Computed values

We ran r2SCAN on O-deficient site (V_O) with added N close to the a-HfO2/a-In3GaZn2O8 interface (d_int = 2.9 Å (in a-In3GaZn2O8, from interface #1)) (remark: one site in one model; the glass itself may hold the carrier; includes a wider rearrangement of the stack; its depth differs with its charge; the same calculation in HSE06 missed its lab check) and found that its (+4/+3) charge transition level above the a-In3GaZn2O8 VBM is 0.07 eV. When an O vacancy near the interface of amorphous Al2O3 on amorphous In3GaZn2O8 (2.3 Å into the amorphous In3GaZn2O8 from interface 1, at a site bonded to 2 Ga + 1 Zn) is calculated with HISS (remark: one site in one model; one charge is only metastable; the glass itself may hold the carrier; includes a wider rearrangement of the stack; not converged with the cell's size; a lower structure may be missing; the same calculation in HSE06 missed its lab check), the (+2/+1) charge transition level above the a-In3GaZn2O8 VBM is 4.03 eV and the (+2/0) charge transition level above the a-In3GaZn2O8 VBM is 3.36 eV.